First-principles data

Q: What does MACE-MPA-0 (machine-learned potential) give for a neutral Sb antisite on the Al site in rhombohedral AlAsInSb (space group R3m) (28-atom supercell, referenced to the pure elements)?
A: The formation enthalpy is 1.4 eV.

Task: estimate the r2SCAN result for W substituting for Ta in CuTa2O6 (space group Immm) (1 in 8).
Answer: substitutional energy 2.4 eV

Task: estimate the r2SCAN result for a (11-20) slab of rhombohedral GeMoO2 (space group R-3m) (d_slab = 4.2 Å).
Answer: surface energy γ 1.2 J m⁻²

Task: estimate the r2SCAN result for the (010) surface of CaZnAs (space group C2/m) (10.5 Å film).
Answer: surface energy γ 0.7 J m⁻²

Q: What does HISS give for a thin (100)-oriented layer of Ag3Au8 (slab thickness ca. 13 Å, Miller indices {510} referred to the underlying cubic lattice)?
A: The density of states within about 0.2 eV of the Fermi energy is 0.203 states/eV per atom.

Q: What does LDA give for cubic BaSi2 (remark: doubtful: it includes the strain energy of another functional's geometry)?
A: The E_f is -0.4 eV/atom.
Experimentally, BaSi2 (Pnma) has a formation enthalpy of -36.6 kcal/mol, or -0.529 eV/atom (298 K).

Q: What does HSE06 give for monoclinic BeMnTe2 (space group Cm) (remark: not the ground state)?
A: The net magnetic moment μ is 1.2 Bohr magnetons per atom.

Q: What does r2SCAN give for Y3Ta6ON11 (space group Amm2) (close pair)?
A: The shortest O–O distance is 2.792 Å.